Within PBEsol, LuCoC [P4$_2$/mmc] is found to have a formation energy per atom of -0.4 eV atom⁻¹.